Within PET-OMAD-S (machine-learned potential), TaCu (space group P4/mmm) is found to have a V/N of 14.5 Å3/atom.